{"compound": "NiAs-type BiPt", "method": "WC", "electronic DOS in a window of about ±0.2 eV centered on the Fermi energy [states/eV per atom]": 0.483, "⟨v_F⟩ [10⁵ m/s]": 8.688}